Co3IrAl4 (space group Im-3m)
functional: PBEsol
density of electronic states g(E) within roughly 0.4 eV on either side of the Fermi level: 0.426 states/eV per atom

YCaB<sub>2</sub>O<sub>6</sub> (space group No. 148), Al<sub>B</sub>, 1 in 8
functional: LDA
density of electronic states g(E) within roughly 0.4 eV on either side of the Fermi level: 0.529 states/eV per atom

InPd<sub>3</sub>Nb<sub>12</sub> (space group No. 47), neutral V<sub>Pd</sub> (site 1 of 2), 32-atom cell
functional: r²SCAN+SOC
density of electronic states g(E) within roughly 0.4 eV on either side of the Fermi level: 1.037 states/eV per atom

InPd (space group No. 221)
functional: MVS
density of electronic states g(E) within roughly 0.4 eV on either side of the Fermi level: 0.313 states/eV per atom

Ga<sub>6</sub>Zn<sub>2</sub>Ba (space group No. 123), neutral H<sub>i</sub>, 36-atom cell
functional: PBEsol
density of electronic states g(E) within roughly 0.4 eV on either side of the Fermi level: 0.328 states/eV per atom

beta-diniobium carbide (space group No. 162), Zr<sub>Nb</sub>, 1 in 18
functional: HSEsol+SOC
density of electronic states g(E) within roughly 0.4 eV on either side of the Fermi level: 0.372 states/eV per atom

LaAg2Al2 (space group I4/mmm)
functional: HSE06
density of electronic states g(E) within roughly 0.4 eV on either side of the Fermi level: 0.479 states/eV per atom

TaS2, As substituting for S in a sheet, 4.17% As
functional: PBEsol
remark: doubtful: the cells may differ in a second way, such as a distortion that only some of them made, so their differences needn't come from the stated change
density of electronic states g(E) within roughly 0.4 eV on either side of the Fermi level: 0.579 states/eV per atom

Pt2S2SeTe (space group Cm), neutral Cu interstitial, 36-atom cell
functional: HSE12
density of electronic states g(E) within roughly 0.4 eV on either side of the Fermi level: 0.202 states/eV per atom

In<sub>2</sub>MnS<sub>2</sub>Se<sub>2</sub> (space group No. 8), Cu<sub>Mn</sub>, 1 in 4
functional: LDA
density of electronic states g(E) within roughly 0.4 eV on either side of the Fermi level: 0.234 states/eV per atom
spin polarization near E<sub>F</sub>: 36.76 %
net μ<sub>spin</sub> per cell: 4.152 Bohr magnetons
largest on-site spin moment: 4.217 Bohr magnetons

fluorite americium dioxide
functional: PBEsol
remark: doubtful
density of electronic states g(E) within roughly 0.4 eV on either side of the Fermi level: 0.901 states/eV per atom
spin polarization near E<sub>F</sub>: 100 %

Pt<sub>7</sub>Rh<sub>4</sub>Ru (space group No. 164), Cu<sub>Pt</sub> (site 1 of 4), 3.57% Cu
functional: vdW-DF3-opt1
density of electronic states g(E) within roughly 0.4 eV on either side of the Fermi level: 1.492 states/eV per atom